| crystal | symmetry | system | functional | remark | ΔHf [eV/atom] | measured |
|---|---|---|---|---|---|---|
| cubic HfPbO₃ | - | - | PBE | doubtful: it includes the strain energy of another functional's geometry | -2.45 | - |
| NbWC | No. 160 | - | PET-MAD-S 1.6 (machine-learned potential) | - | -0.30 | - |
| MoSi3C4 | P3m1 | - | WC | doubtful: it includes the strain energy of another functional's geometry | 0.05 | - |
| Fe₂TmSiC | No. 63 | - | PBE | - | -0.55 | - |
| GeSb2Te4 | I-4m2 | - | PBE | - | -0.01 | GeSb2Te4 (layered tetradymite-like, R-3m): formation enthalpy = -79.14 kJ/mol (298 K, silver-saturated, extrapolated from 455-505 K, EMF of galvanic cells) |
| ordered InP₀.₂Sb₀.₈ | No. 160 | - | PBE | - | -0.11 | - |
| Hf3ZrN4 | Pm-3m | - | PET-OMat-S (machine-learned potential) | - | -1.81 | - |
| AlN | No. 187 | - | PBEsol | doubtful | -0.69 | AlN (P63mc): formation enthalpy = -80 kcal/mol (291 K) |
| cubic perovskite PbSnO3 | Pm-3m | - | BLYP | - | -1.25 | - |
| GaAl2N3 | Cm | Cm order with 39% unlike pairs | MACE-MPA-0 (machine-learned potential) | - | -1.15 | - |
| AlScLa₂O₆ | No. 225 | - | PBE | doubtful: it includes the strain energy of another functional's geometry | -3.29 | - |
| ZnPb₆Se₇ | No. 166 | - | BLYP | doubtful: it includes the strain energy of another functional's geometry | -0.54 | - |
| HfRb₄Se₄ | No. 215 | - | MACE-MPA-0 (machine-learned potential) | - | -1.25 | - |
| ordered Ge₀.₇₅Si₀.₂₅ | No. 8 | - | PET-MAD-S 1.6 (machine-learned potential) | - | 0.00 | - |
| Al₂In₄As₅Sb | No. 1 | - | r2SCAN | - | -0.39 | - |
| Al₁₂WNbTa₂ | No. 47 | - | PBEsol | - | -0.30 | - |
| fluorite-type SiO₂ | - | - | PBE+D3 | doubtful: it includes the strain energy of another functional's geometry | -1.69 | SiO2 (alpha, P3121): formation enthalpy = -910.94 kJ/mol (298 K) |
| MoWP₂I₂ | No. 187 | - | PET-OMat-S (machine-learned potential) | doubtful: it includes the strain energy of another functional's geometry | 0.35 | - |
| Mn₂CaS₃ | No. 164 | - | PBE+D2 | doubtful: it includes the strain energy of another functional's geometry | -1.11 | - |
| Al₃Ga₃In₂N₈ | No. 6 | - | WC | doubtful: it includes the strain energy of another functional's geometry | -0.71 | - |
| Sn2LaNbO6 | Fm-3m | - | PBEsol | - | -2.01 | - |
| SnGe2O6 | C2 | - | PBE | - | -1.53 | - |
| ordered Sn₀.₅Si₀.₅O₂ | No. 44 | - | r2SCAN | doubtful | -2.20 | - |
| AlGaIn₂Sb₄ | No. 111 | - | PBE | - | -0.13 | - |
| Ru₂CaPbO₆ | No. 121 | - | SCAN | doubtful: it includes the strain energy of another functional's geometry | -1.58 | - |
| FeTeSe | No. 31 | - | PBE | - | -0.12 | - |
| Sc₂RhLi | No. 225 | - | PBEsol | - | -0.52 | - |
| δ2-MoN | - | - | LDA | - | -1.05 | MoN (phase not stated): formation enthalpy = -70 kJ/mol |
| Cs3NbO8 | I-42m | - | PBEsol | - | -1.46 | - |
| MoNa₂Cl₃Br₃ | No. 160 | - | AM05 | doubtful: it includes the strain energy of another functional's geometry | -1.20 | - |
| GeSb2S2Te2 | R3m | - | rVV10 | - | -0.03 | - |
| GeIn₂S₂Te₂ | No. 160 | - | rVV10 | - | -0.16 | - |